According to DFT (r2SCAN), Sr2Pt3Zn [P63/mmc] has a compression modulus of 105 GPa.

According to DFT (r2SCAN), Mn₃CoPt₁₂ [P4/mmm] has a compression modulus of 232 GPa.

According to DFT (r2SCAN), Zr₃RhC [Cmcm] has a compression modulus of 157 GPa.

At the DFT (r2SCAN) level, Na₁₇Ba₁₄CaN₆ [P1̄] shows a compression modulus of 9 GPa.

At the DFT (r2SCAN) level, CaNbAl₁₁ [C2/m] shows a compression modulus of 87 GPa.

At the r2SCAN+rVV10 level, Ge2SiSe4 [P21/c] shows a compression modulus of 19 GPa.

According to DFT (r2SCAN), LaRhPdAu [Pmmm] has a compression modulus of 125 GPa.

At the r2SCAN+rVV10 level, C7H16ClNO4 [P21] shows a compression modulus of 20 GPa.

According to DFT (r2SCAN), MnPdPtIn [I4̄m2] has a compression modulus of 153 GPa.

At the r2SCAN+rVV10 level, Al2Se5 [C2/m] shows a compression modulus of 23 GPa.

According to r2SCAN+U, Ti₂(SO₄)₃ [P1̄] has a compression modulus of 41 GPa.

At the DFT (r2SCAN) level, CaPdPb [P-62m] shows a compression modulus of 65 GPa.

According to DFT (r2SCAN), MnCoRhGe [F-43m] has a compression modulus of 198 GPa.

According to DFT (r2SCAN), Pr2Mn3Cu9P7 [P-6] has a compression modulus of 115 GPa.

At the DFT (r2SCAN) level, Ti6RhSn2 [P-62m] shows a compression modulus of 128 GPa.

At the DFT (r2SCAN) level, Ca₄Ta₂O₉ [P3̄c1] shows a compression modulus of 128 GPa.

At the DFT (r2SCAN) level, Ba₅Al₅P [P6̄m2] shows a compression modulus of 33 GPa.

According to DFT (r2SCAN), SrLaN4 [C2] has a compression modulus of 86 GPa.

At the DFT (r2SCAN) level, Cr₂IrAl₂B₂ [Cmmm] shows a compression modulus of 246 GPa.

At the r2SCAN+U level, Zr₃VF₁₅ [R3̄c] shows a compression modulus of 108 GPa.

At the r2SCAN+U level, Ba₃NiTa₂O₉ [P3̄m1] shows a compression modulus of 154 GPa.

At the DFT (r2SCAN) level, Ti₄GaC₂S [P6̄m2] shows a compression modulus of 165 GPa.

According to DFT (r2SCAN), BaPdAg₂In [Imm2] has a compression modulus of 56 GPa.

According to DFT (r2SCAN), BaTeO4 [P21/c] has a compression modulus of 56 GPa.

According to DFT (r2SCAN), KTm₂Cu₃Se₅ [Cmcm] has a compression modulus of 52 GPa.

According to DFT (r2SCAN), NaPTeO₅ [P1̄] has a compression modulus of 40 GPa.

According to DFT (r2SCAN), SrCa₂Ga₂Al₂ [R3̄m] has a compression modulus of 32 GPa.

At the r2SCAN+rVV10 level, C₂₂H₄₆N₆S₂ [P1̄] shows a compression modulus of 13 GPa.

According to DFT (r2SCAN), YScPtAu [P4mm] has a compression modulus of 117 GPa.

At the DFT (r2SCAN) level, hexagonal Dy(OH)₃ shows a compression modulus of 86 GPa.

At the DFT (r2SCAN) level, TiRhAl5 [P4/mmm] shows a compression modulus of 124 GPa.

At the DFT (r2SCAN) level, K₄W₂O₆S₂·3H₂O [C2/c] shows a compression modulus of 23 GPa.